DFT results

- InAs (space group F-43m) doped with 2.8×10²⁰ cm⁻³ Y occupying 1.56% of the In sublattice, periodically arranged neutral impurities, cell dimensions from r2SCAN+rVV10 for the undoped crystal, no spin-orbit interaction: LAK on r²SCAN geometries (remark: not checked against measurements) number of free carriers per dopant in the host's bands 0.00
- Nb-doped rutile GeO2 (P42/mnm) with 4.17% of the Ge sites substituted (1.5×10²¹ cm⁻³), periodic dopants in the neutral charge state, lattice vectors of the r2SCAN-relaxed undoped host, spin-orbit effects omitted: LAK on r²SCAN geometries (remark: not checked against measurements; one dopant per cell can't show mixed charge states) number of free carriers per dopant in the host's bands 0.00
- Ce-doped rutile GeO2 (P42/mnm) with 6.25% of the Ge sites substituted (2.2×10²¹ cm⁻³), periodic array of neutral dopants, undoped r2SCAN lattice, site symmetry mmm, no SOC: TASK on r²SCAN geometries (remark: not checked against measurements; another form is close in energy, and other methods may prefer it) number of free carriers per dopant in the host's bands 0.00
- AlP (F-43m) with C on 1.56% of the Al sites (3.8×10²⁰ cm⁻³), periodic array of neutral dopants, at the undoped r2SCAN lattice, no spin-orbit coupling: r²SCAN (remark: not checked against measurements; one dopant per cell can't show mixed charge states) number of free carriers per dopant in the host's bands 0.00
- lead-doped R3m InGaZnO4 with a dopant concentration of 1.4×10²¹ cm⁻³ (11.1% of the zinc sites), crystalline, separate Ga and Zn layers, periodic dopants (q = 0), undoped r2SCAN cell, w/o SOC: HSE06 on r²SCAN geometries (remark: not checked against measurements; one dopant per cell can't show mixed charge states) number of free carriers per dopant in the host's bands 0.00
- GaAs (F-43m) with Tl on 3.12% of the Ga sites (6.9×10²⁰ cm⁻³), periodic array of neutral dopants, at the undoped r2SCAN lattice, no spin-orbit coupling: r²SCAN (remark: not checked against measurements) number of free carriers per dopant in the host's bands 0.00
- AlN (space group P63mc) doped with 3.0×10²¹ cm⁻³ Sn (6.25% of the Al sublattice), periodic dopants in the neutral charge state, lattice vectors of the r2SCAN-relaxed undoped host, spin-orbit effects omitted: LAK on r²SCAN geometries (remark: not checked against measurements; one dopant per cell can't show mixed charge states) number of free carriers per dopant in the host's bands 0.00
- Zn2SnO4 (P4122) with 25% of the Sn sites occupied by Mo (3.1×10²¹ cm⁻³), periodic dopants in the neutral charge state, lattice vectors of the r2SCAN-relaxed undoped host, spin-orbit effects omitted: LAK on r²SCAN geometries (remark: not checked against measurements; one dopant per cell can't show mixed charge states) number of free carriers per dopant in the host's bands 0.00
- 4H-SiC (P63mc) doped with magnesium to 3.0×10²¹ cm⁻³ (6.25% of the carbon sites), periodic array of neutral dopants, site beside 4 Si (quasi-cubic), at the undoped r2SCAN lattice, site symmetry 1, no spin-orbit coupling: HSE06 on r²SCAN geometries (remark: not checked against measurements; the structure may be peculiar to so small a cell; another form is close in energy, and other methods may prefer it; one dopant per cell can't show mixed charge states) number of free carriers per dopant in the host's bands 0.00
- GaSb (space group F-43m) doped with 5.5×10²⁰ cm⁻³ Bi occupying 3.12% of the Sb sublattice, periodically arranged neutral impurities, cell dimensions from r2SCAN+rVV10 for the undoped crystal, no spin-orbit interaction: LAK on r²SCAN geometries (remark: not checked against measurements) number of free carriers per dopant in the host's bands 0.00
- crystalline AlAs (F-43m) containing 6.25 C_Al impurities per hundred Al sites (1.4×10²¹ cm⁻³), periodic dopants in the neutral charge state, lattice vectors of the r2SCAN-relaxed undoped host, spin-orbit effects omitted: LAK on r²SCAN geometries (remark: not checked against measurements; one dopant per cell can't show mixed charge states) number of free carriers per dopant in the host's bands 0.00
- heavily titanium-doped 3C-SiC (F-43m) with 1.56% silicon-site substitution (7.6×10²⁰ cm⁻³), periodic dopants in the neutral charge state, lattice vectors of the r2SCAN-relaxed undoped host, spin-orbit effects omitted: TASK on r²SCAN geometries (remark: not checked against measurements) number of free carriers per dopant in the host's bands 0.00